Simulation summary

When trigonal calcium carbonate (space group P321) is calculated with r2SCAN+SOC, the hole-band spin splitting is 0.00 meV and the conduction-band spin splitting Δc is 0.00 meV.

We ran DFT-r2SCAN on orthorhombic zinc diselenite (space group Pbcn) and found that its B0 is 70 GPa.

When Ba2Nb5O9 (space group P4/mmm) is calculated with DFT-r2SCAN, the average Bader volume of Ba is 21.8 Å³, the average Bader volume of Nb is 12.0 Å³ and the average Bader volume of O is 12.3 Å³.

When monoclinic PdP2S6 (space group C2) is calculated with r2SCAN+rVV10, the E_f is -0.24 eV atom⁻¹.

When rhombohedral Mo15Se19 (space group R-3c) is calculated with DFT-r2SCAN, the calculated band gap is 0.00 eV.

We ran DFT-r2SCAN on rhombohedral Li4NBr (space group R-3m) and found that its electron effective mass in the ab plane is 0.49 m_e and its electron effective mass along [001] is 0.33 m_e.

We ran DFT-r2SCAN on monoclinic ZrTi4N (space group C2/c) and found that its size of the N NMR quadrupolar coupling CQ is 0.169 MHz and its highest nuclear quadrupole resonance frequency of nitrogen is 0.147 MHz.

When orthorhombic CuAu5Al4 (space group Immm) is calculated with DFT-r2SCAN, the E_f is -0.28 eV atom⁻¹.